Formula & Space group & Case & Theory & Remark & Result & experiment \\
\hline
MgNiO$_{2}$ & R$\bar{3}$m & temperature: 300 & r2SCAN+U+rVV10 & without scattering by spins & largest eigenvalue of κ$_{lat}$ (r2SCAN+U, phonon BTE, T = 300 K) 28.01 W m-1 K-1; κ$_{l}$,avg (300 K, isotopically pure, BTE, r²SCAN+U) 28.59 W m-1 K-1; lattice thermal conductivity along the a axis at 300 K from the Boltzmann transport equation with r2SCAN+U 28.01 W m-1 K-1; r2SCAN+U phonon thermal conductivity in the b direction at 300 K from the Boltzmann transport equation 28.01 W m-1 K-1; phonon thermal conductivity in the c direction at 300 K from the BTE with r2SCAN+U force constants 24.31 W m-1 K-1 & - \\
NO2F & C2/c & - & the Bethe-Salpeter equation for an X-ray absorption spectrum (on r2SCAN's bands) & - & F K-edge XANES first-peak cross section (BSE) 4.16 Mb & - \\
Li$_{2}$InGa$_{2}$Ge$_{2}$As & P3m1 & - & r2SCAN+rVV10 & - & magnetic moment 0.00 Bohr magnetons per atom & - \\
KNaTa$_{2}$Si$_{4}$O$_{14}$ & Pc & - & DFT-r2SCAN & - & E$_{form}$ -2.98 eV atom⁻¹ & - \\
ZrWRe$_{2}$N$_{6}$ & C2 & - & DFT-r2SCAN & - & volume 11.5 A^3/atom & - \\
Ni$_{2}$SiO$_{4}$ & Fd$\bar{3}$m & temperature: 300 & Boltzmann equation in PET-OMat, on a structure that the potential relaxed and DFT didn't & without scattering by spins & average lattice thermal conductivity at 300 K from the Boltzmann transport equation with a machine-learned potential 24.73 W m-1 K-1; phonon thermal conductivity in the direction of highest conductivity at 300 K from Boltzmann transport calculations with an ML potential 24.73 W m-1 K-1; LTC in the most thermally resistive direction at 300 K from the phonon Boltzmann equation with MLIP force constants 24.73 W m-1 K-1; lattice thermal conductivity anisotropy ratio κ$_{max}$/κ$_{min}$ at 300 K (BTE, machine-learned potential) 1.00; isotropic average of κ$_{l}$ at 300 K in the absence of isotopic disorder (MLFF-based Boltzmann transport calculation) 25.34 W m-1 K-1; MLIP lattice thermal conductivity in the a direction at 300 K from the phonon BTE 24.73 W m-1 K-1 & - \\
Hf$_{4}$B$_{4}$BiS & P$\bar{6}$m2 & - & DFT-r2SCAN & - & E$_{form}$ -0.93 eV atom⁻¹ & - \\
alpha-LiAlO$_{2}$ & - & - & DFT-r2SCAN & - & ε$_{∞}$ (r2SCAN) 2.91 & - \\
In$_{2}$Se$_{3}$ & Cmc2$_{1}$ & - & r2SCAN+rVV10 & - & mass density 5.94 g/cc; ΔE vs. competing phases -20 meV per atom; cohesive energy per atom 3.35 eV atom⁻¹ & In2Se3 (P63/mmc): density 5.67 g/cm³; In2Se3 (phase not stated): cohesive energy 3.05 eV per atom (heats of formation) \\
Mg3TeO6 & R-3 & - & G0W0 with the Bethe-Salpeter equation (from r2SCAN) & - & lowest direct exciton energy (G0W0+BSE) 5.69 eV; computed exciton binding energy E$_{b}$ accounted for in the optical band gap 0.90 eV & - \\
AlScNa2S4 & P2/m & - & DFT-r2SCAN & - & magnetic moment 0.00 Bohr magnetons per atom & - \\
MgMnTi$_{3}$O$_{8}$ & Pmn2$_{1}$ & - & r2SCAN+U & - & E$_{form}$ -3.04 eV atom⁻¹ & - \\